1. 3C-SiC [F-43m], C on Si's site next to C on Si's site, 3C polytype, charge +2, Cs symmetry: r²SCAN (remark: the structure may be metastable in r2SCAN) bond length C-C (the shortest at the defect) 1.482 Å, mean distance from C to 3 C neighbours (for the defect's C with the longer distance to its nearest C) 1.529 Å, net spin moment 0 μB